First-principles data

Q: What does DFT (r2SCAN) give for YAl$_{3}$O$_{6}$ (R3) (+2.25% [0001] uniaxial strain)?
A: The min. optical phonon freq. at Γ (imag. as negative) is 168.7 cm^-1, the orientationally averaged electronic relative permittivity ε$_{r}$,∞ is 3.470, the orientationally averaged refractive index in the long-wavelength limit is 1.863 and the birefringence n$_{∥}$ − n$_{⊥}$ relative to the optic axis is -0.027.

Q: What does DFT (LDA) give for PdAl2F6 (Fm-3m)?
A: The volume is 13 A^3/atom.

Q: What does B3LYP give for ZnY$_{2}$F$_{8}$ (C2/m)?
A: The volume is 14 A^3/atom.

Q: What does DFT (r2SCAN) give for La3Y2LuSb3Bi3 (Cm)?
A: The density of states N(E) averaged over approximately E$_{F}$ ± 0.4 eV is 0.125 states/eV per atom, the highest phonon frequency at q = 0 for the cell used in the calculation is 158.9 cm^-1 and the enthalpy of mixing ΔH$_{mix}$ from the R3m end members LaYSbBi and LaLuSbBi is 1.141 meV atom⁻¹.

Task: estimate the DFT-PBEsol result for PdPtAgGa (I4/mmm) (-2% (001) biaxial strain).
Answer: volume 15 A^3/atom

Q: What does MACE-MPA-0 (machine-learned potential) give for Zr3HfZn4 (P4/mmm) (remark: without LO-TO splitting)?
A: The highest phonon wavenumber at q = 0 (without LO–TO splitting) is 184 cm^-1.

As measured, unstrained Fe3Ga (Fm-3m) has an ordered moment of 1.5 μB (for Fe, 298 K, site A).
Task: estimate the DFT-PBEsol result for L12 Fe$_{3}$Ga (under +1.5% shear between [001] and [110]).
Answer: density of states N(E) averaged over approximately E$_{F}$ ± 0.2 eV 0.563 states/eV per atom, average v$_{F}$ 2.604 10⁵ m/s, spin polarization near the Fermi level -0.73 %, maximum local spin moment 2.342 Bohr magnetons, energy relative to the unstrained structure 1.108 meV atom⁻¹ and shearing stress 2.034 GPa

Q: What does hybrid DFT (HSE06) give for ScMoCr4 (F-43m)?
A: The E$_{f}$ is 0.8 eV atom⁻¹.